First-principles data

DFT (PBEsol) run on diffusion of the Si self-interstitial along the Σ11 (113)[1-10] symmetric tilt grain boundary in fluorite NiSi2 (remark: not checked against measurements; the defect's lowest form includes an antisite, and might come apart) finished: segregation energy relative to the same defect in bulk NiSi2 (negative = favourable) = -3.06 eV